3C-gallium phosphide, chromium-on-gallium substitution (CrGa), charge 0, spin 3/2, about C3v symmetry, nucleus: P with 4 Ga at 2.36 to 2.37 Å, 5.93 Å from the atom with the most spin, mean of 6 alike by r2SCAN on HSE06 geometries → net spin on the atom (in its Voronoi cell) -0.011 electrons
Ru [P63/mmc], Si-N pair (Si on Ru's site and interstitial N), 96-site supercell, 4.50 Å apart, sharing 1 host neighbour, N beside 6 Ru by r²SCAN → change in the relaxation volume on pairing -0.3 Å³, largest displacement of a host atom 0.15 Å, Bader charge of Si 0.36 e, shortest Si-Ru distance 2.57 Å, displacement of Si off the lattice site 0.07 Å, Bader charge of N -1.08 e
Si2Cl6 adsorbed on Si-terminated Mo3Si(110) precovered with 3.0 N(CH3)2 per nm², 1.35 nm² cell by rev-vdW-DF2 → net Bader charge on the adsorbate -0.01 e, work function change on adsorption 0.05 eV, highest harmonic wavenumber of the adsorbate 592 cm-1
orthorhombic Hf0.5Zr0.5O2(100) film on an amorphous Al2O3 substrate, O atom (bonded to 2 Al at 1.85 to 1.94 Å, 1 Hf at 2.29 Å and 1 Zr at 2.34 Å; 2.4 Å from the defect's centre; 0.3 Å into the amorphous Al2O3 from the interface) at an O vacancy (charge 0; at the interface) in a stack by HSE (remark: one small model of the interface; the alloy is an ordered stand-in) → intrinsic-atomic-orbital (IAO) charge of O (ground state) -0.85 e
reaction TiI4(g) + Si3H8(g) → TiSi2(s) + SiI4(g) + 4 H2(g) by optB88-vdW//rev-vdW-DF2 (remark: this method missed its lab check, putting depositions too far uphill) → electronic reaction energy 0.12 eV, reaction free energy with each gas at 1 bar (200 °C) -1.27 eV, reaction free energy with each gas at 1 bar (300 °C) -1.52 eV, reaction free energy with each gas at 1 bar (400 °C) -1.78 eV
wet-etch step in which aqueous NH2O⁻ breaks the SiF2-Si bond on a Si(100)-like edge of the H-capped Si10 cage, 3 further explicit waters, etchant at 1 mol/L, associative path by ωB97M-V/SMD//B3LYP-D4 (remark: this method missed its lab check; the change with temperature is unreliable) → Gibbs energy barrier at 80 °C (largest rise from the reactants or any minimum reached first) 35.1 kJ/mol, log10 of the Eyring rate per bond in s⁻¹ (80 °C, 1 mol/L of etchant) 7.7
clean Si(001)-2×1, band of the symmetric C-H stretch of CH3 bonded to Ge (one mode per cell) at the reacting site after the step GeH3CH3(g) → GeH2CH3* + H* (at the two atoms of one dimer (bare Si and bare Si)), 2.4 nm² cell by rev-vdW-DF2 (remark: not checked against measurements; the product may have lower forms) → infrared intensity (per cell, field normal to the surface) 0.0 km/mol
anatase titanium dioxide, scandium-on-titanium substitution (ScTi), charge 0, spin 1/2, about C2v symmetry, nucleus: Sc with 6 O at 2.03 to 2.24 Å, part of the defect, 2.24 Å from the atom with the most spin by r2SCAN on HSE06 geometries (remark: transition-metal guests' couplings missed their lab check; a lower, rearranged state exists) → isotropic ⁴⁵Sc hyperfine coupling a -11.7 MHz, axial ⁴⁵Sc hyperfine coupling b (A∥ = a + 2b) -0.11 MHz
HfO2 (amorphous, 6.7 surface OH per nm²), C atom (bonded to 3 H and C) of intact adsorbed HNEtMe, coverage 0.84 per nm² by r2SCAN on r2SCAN+rVV10 geometries (remark: one small patch, and a learned potential made the glass) → Bader charge of C (ground state) 0.12 e, Bader charge of C (with the core hole, counting its charge) -1.08 e, adsorbate's gain of Bader electrons with the core hole (which overstates the charge transfer) 0.09
otherwise hydrogen-covered 4H-SiC(0001), reaction H(g) + NH2* → NH* + H2(g) (abstraction by a radical) at a surface Si atom, a neighbouring Si bears H, 0.98 nm² cell by rev-vdW-DF2//r2SCAN+rVV10 (remark: not checked against measurements) → adsorption energy before reaction (negative if bound) -0.09 eV, reaction energy (from the separated reactants to the adsorbed products, before desorption) 0.18 eV, desorption energy of the gaseous product 0.05 eV
gaseous MnEt(CO)4, name: tetracarbonyl(ethyl)manganese by binary-encounter-Bethe (BEB) theory on Hartree-Fock orbitals with an ωB97M-V threshold (remark: not checked against measurements; its ionization threshold is unsure) → total electron-impact ionization cross section at 50 eV 16.2 Å², total electron-impact ionization cross section at 70 eV 18.2 Å², total electron-impact ionization cross section at 100 eV 18.7 Å², total electron-impact ionization cross section at 200 eV 16.1 Å², total electron-impact ionization cross section at 500 eV 10.1 Å², total electron-impact ionization cross section at 1000 eV 6.33 Å²
amorphous In-Ga-Zn oxide (In:Ga:Zn = 3:1:1), Ga atom (bonded to 6 O; to 5 O without the defect; 2.45 Å from the defect) at an O vacancy holding two H (charge +2; as one H on metal and a hydroxyl; the missing O was bonded to 2 In and 1 Ga; nearest metals Ga at 1.7 Å, In at 2.3 Å, In at 2.9 Å, In at 3.3 Å and Zn at 3.4 Å) by r²SCAN (remark: such values missed their lab check; a learned potential made the glass; includes a lasting rearrangement of the glass) → quadrupole coupling C_Q of ⁷¹Ga -22.5 MHz, field-gradient asymmetry η 0.81
sublimation 1/3 Al3(C5Me5)3H6(s) → AlC10H17(g), molecular crystal, space group Pna21, 4 formula units per primitive cell by rev-vdW-DF2 (remark: this method missed its lab check on differences between like compounds; this functional's sublimation energies depend on the pseudopotentials) → static sublimation energy (no vibrations) 123.1 kJ/mol, sublimation enthalpy at 298 K (estimated as the static energy minus 2RT) 118.2 kJ/mol
Ga-Zn-O in the amorphous phase (Ga:Zn at. ratio 1:1), H atom (of a hydroxyl; nearest O at 0.966 and 2.74 Å; its O has Ga at 1.88 Å (which has 4 O), Zn at 2.00 Å (5 O)) at interstitial H (charge +1; as a hydroxyl; nearest metals Ga at 2.4 Å, Zn at 2.4 Å, Ga at 3.0 Å, Zn at 3.1 Å and Zn at 3.5 Å) by LAK on r2SCAN geometries (remark: such values missed their lab check, which had only other elements; a learned potential made the glass) → quadrupole coupling C_Q of ²H 0.306 MHz, field-gradient asymmetry η 0.06
bare (111)-oriented aluminum surface, O atom (bonded to 3 Al of the surface) of reacted CO2 (split into O (on Al) and CO (on Al)), coverage 0.91 per nm² by r2SCAN on r2SCAN+rVV10 geometries (remark: other products may be lower) → Bader charge of O (ground state) -1.76 e, Bader charge of O (with the core hole, counting its charge) -1.07 e, adsorbate's gain of Bader electrons with the core hole (which overstates the charge transfer) 0.38
NiAl [Pm-3m], randomly placed Nb atoms on Al sites, 6.1 per 100 lattice sites, or 12% of the Al sites, begun with parallel moments by r2SCAN on PBEsol geometries (remark: this functional tends to overestimate metals' moments) → density of states at the Fermi level 0.45 states/(eV atom)
aqueous [Co(H2PO4)2(H2O)4]⁺, octahedral, singlet, ligand bound by 2 phosphoryl O, protonated at phosphoryl O ×4; ligand, in any protonation state: phosphate by B3LYP-D4/C-PCM with no outer waters → O-H bond length of the most positive H 0.975 Å, zero-point energy 483.9 kJ/mol, coordination number of Co 6
SiMe2(NMe2)2 adsorbed on θ-TaN(0001), with a full layer of NH in the places of the next N, coverage 1.12 per nm², intact by r2SCAN+rVV10 (remark: an idealized termination) → net Bader charge on the adsorbate -0.01 e, work function change on adsorption -0.13 eV
monoclinic gallium oxide, titanium-vacancy pair (TiGa–VO), on the Ga site with 6 O neighbours at a mean 2.00 Å and the O site with 4 Ga neighbours at a mean 2.01 Å, net spin 0 μB at charge +3 and 1 μB at charge +2 by DD-r2SCAN (remark: one charge is never the lowest (negative U); the pair isn't bound at some charges; such barriers missed their lab check, and real ones can be far lower) → Marcus capture barrier (electron capture at charge +3) 0.23 eV
CoF2 adsorbed on Co/Si-terminated CoSi2(110) by detailed balance with unit sticking on rev-vdW-DF2 (remark: this method missed its lab check on binding energies; some starts fell apart, so it may be short-lived) → log10 of the desorption rate constant in s⁻¹ (200 °C) -10.7, log10 of the desorption rate constant in s⁻¹ (300 °C) -5.8, log10 of the desorption rate constant in s⁻¹ (400 °C) -2.5
amorphous Ga-Zn oxide (Ga:Zn = 5:1), Zn atom (bonded to 4 O at 1.93 to 2.09 Å), defect-free, quenched sample 7 by HSE06 on r2SCAN geometries (remark: such values missed their lab check; a learned potential made the glass) → quadrupole coupling C_Q of ⁶⁷Zn 23.4 MHz
reaction of gaseous Ni(PF3)4 with 2 SiH2Cl2(g) to give solid NiSi2, 4 PF3(g) and 4 HCl(g) by RPBE//rev-vdW-DF2 (remark: this method missed its lab check, putting depositions too far uphill) → reaction free energy with each gas at 1 bar (200 °C) -0.38 eV
C_O+H near the a-SiO2/a-InGaZnO4 interface (model 2), 6.6 Å into the amorphous InGaZnO4 from interface 1 by HISS (remark: one site in one model; a metastable level in HSE06; the glass itself may hold the carrier; includes a wider rearrangement of the stack; the same calculation in HSE06 missed its lab check) → transition level above valence band of amorphous InGaZnO4 (+2/+1) 2.74 eV
In-Ga-O in the amorphous phase (In:Ga at. ratio 2:1), O atom (neighbours Ga at 2.02 Å (which has 5 O), Ga at 2.02 Å (5 O), In at 2.11 Å (5 O), In at 2.36 Å (6 O); 3.03 Å from the defect) at an O vacancy (charge 0; the missing O was bonded to 2 In and 2 Ga; nearest metals In at 1.8 Å, Ga at 1.8 Å, In at 2.1 Å, Ga at 2.3 Å and Ga at 3.7 Å) by LAK on r2SCAN geometries (remark: such values missed their lab check; a learned potential made the glass) → quadrupole coupling C_Q of ¹⁷O -2.11 MHz, field-gradient asymmetry η 0.56